Calculated properties

formula, theory, result
Cd(fluoropyrazine)(pyrazine)TaOF5, VASP (PBE-D3), pore limiting diameter (PLD) 3.73 angstrom; binding energy Eb of adsorbed CO2 44.4 kJ mol⁻¹; binding energy Eb of adsorbed C2H2 49.4 kJ mol⁻¹
Cd(cyanogen)(difluoropyrazine)SiF6 at +2% strain, our DFT code (rVV10), pore limiting diameter (PLD) 3.54 angstrom; binding energy Eb of adsorbed CO2 36.9 kJ mol⁻¹; binding energy Eb of adsorbed C2H2 61.0 kJ mol⁻¹
[Zn(SiF6)(pyrazine)2]_n (ε = +0.5%), our DFT code (rVV10), pore limiting diameter (PLD) 3.55 angstrom; binding energy Eb of adsorbed CO2 53.7 kJ mol⁻¹; binding energy Eb of adsorbed C2H2 59.3 kJ mol⁻¹; magnitude of the Xe adsorption energy 45.6 kJ mol⁻¹
Zn(pyrazine)2TiF6 at +0.5% strain, our DFT code (rVV10), pore limiting diameter (PLD) 3.78 angstrom; binding energy Eb of adsorbed CO2 54.5 kJ mol⁻¹; binding energy Eb of adsorbed C2H2 61.4 kJ mol⁻¹; magnitude of the Xe adsorption energy 45.4 kJ mol⁻¹